Crystal; Space group; System; Method; Remark; Local spin population from Voronoi analysis [electrons]
orthorhombic HfO₂; No. 29; Y substitutional on Hf, charge +1, spin 1, about C1 symmetry, nucleus: Hf with 7 O at 2.02 to 2.18 Å, 2.18 Å from the atom with the most spin; r2SCAN on HSE06 geometries; "a lower, rearranged state exists; the defect's images may have set the spin's place; the electron may be partly the host's own"; -0.021